Simulation summary

| Compound | Case | Method | Remark | Initial-state chemical shift of the Ga 1s binding energy from its mean in the defect-free film [eV] | Initial-state Ga 1s core-level binding energy shift relative to the same atom in the defect-free structure [eV] |
|---|---|---|---|---|---|
| In-Ga-O in the amorphous phase (In:Ga at. ratio 1:2) | Ga atom (bonded to 4 O; 2.33 Å from the defect) at interstitial H (charge -1; as a hydroxyl; nearest metals Ga at 2.3 Å, Ga at 2.4 Å, Ga at 2.6 Å, Ga at 3.0 Å and In at 3.3 Å) | r²SCAN | not checked against measurements; a learned potential made the glass; metals trap two of the electrons, and in HSE06 such forms are almost never as stable as charge +1; without the cell's charged background, about 0.2 eV higher per unit of positive charge; with the core hole its sign may differ | 0.01 | 0.20 |
| In-Ga-O in the amorphous phase (In:Ga at. ratio 1:5) | Ga atom (neighbours O at 1.77, 1.87, 1.88 and 2.06 Å; nearest metal Ga at 2.95 Å; 2.31 Å from the defect) at an O vacancy (charge +2; the missing O was bonded to 1 In and 2 Ga; nearest metals Ga at 2.1 Å, Ga at 2.3 Å, In at 2.4 Å, Ga at 3.1 Å and Ga at 3.2 Å) | r²SCAN | not checked against measurements; a learned potential made the glass; includes a lasting rearrangement of the glass; without the cell's charged background, about 0.2 eV higher per unit of positive charge; with the core hole its sign may differ | 0.18 | 0.68 |
| Ga-Zn-O in the amorphous phase (Ga:Zn at. ratio 5:1) | Ga atom (bonded to 4 O; 3.91 Å from the defect) at an O vacancy holding one H (charge -1; as H on metal; the missing O was bonded to 3 Ga and 1 Zn; nearest metals Ga at 1.6 Å, Ga at 1.7 Å, Ga at 2.3 Å, Zn at 2.6 Å and Ga at 3.4 Å) | r²SCAN | not checked against measurements; a learned potential made the glass; metals trap two of the electrons; without the cell's charged background, about 0.2 eV higher per unit of positive charge; with the core hole its sign may differ | 0.13 | -0.03 |
| a-InGaZnO (In:Ga:Zn = 1:2:1) | Ga atom (bonded to 4 O; 3.97 Å from the defect) at an O vacancy holding one H (charge -1; as H on metal; the missing O was bonded to 1 In and 2 Ga; nearest metals Ga at 1.9 Å, In at 2.0 Å, Ga at 2.5 Å, Zn at 2.7 Å and In at 3.1 Å) | r²SCAN | not checked against measurements; a learned potential made the glass; metals trap two of the electrons, and in HSE06 such forms are almost never as stable as charge +1; includes a lasting rearrangement of the glass; without the cell's charged background, about 0.2 eV higher per unit of positive charge; with the core hole its sign may differ | -0.15 | 0.01 |
| Ga-Zn-O in the amorphous phase (Ga:Zn at. ratio 2:1) | Ga atom (bonded to 4 O; 3.21 Å from the defect) at an O vacancy with one H 3.0 Å away (charge -1; as H on metal; the missing O was bonded to 2 Ga and 2 Zn; the metals nearest to the vacant site are Ga at 1.1 Å, Ga at 1.7 Å, Zn at 2.5 Å, Ga at 3.2 Å and Zn at 3.4 Å) | r²SCAN | not checked against measurements; a learned potential made the glass; metals trap two of the electrons; includes a lasting rearrangement of the glass; without the cell's charged background, about 0.2 eV higher per unit of positive charge; with the core hole its sign may differ | -0.16 | 0.09 |